| Compound | Symmetry | Case | Method | Result |
|---|---|---|---|---|
| YRuZn4 | F-43m, No. 216 | neutral Va_Y defect, 24-atom simulation cell | SOGGA11 | near-Fermi-level density of states (DOS, window half-width ≈ 0.4 eV) 0.799 states/eV per atom |
| Sr6Pt2Au | P-31m, No. 162 | (11-20) surface, film 14.8 angstroms in thickness | DFT (r2SCAN) | surface energy σ 0.62 J m⁻² |
| P | P-3m1 | sheet, 2 layers | HSE06+D3(BJ) | ionization potential 6.10 eV |
| Zr3GeN2 | P63/mmc | Nb substituting for Zr (3-fold site), 1 in 18 | DFT (PBEsol) | near-Fermi-level density of states (DOS, window half-width ≈ 0.4 eV) 0.343 states/eV per atom |